Computed values

Mg2ZnO3 [Immm], +1.6% uniaxial strain along [001] by HSE → calculated bandgap 4.6 eV
ordered Ta1.5Nb2.5Au [Amm2] by optB86b-vdW → calculated bandgap 0.0 eV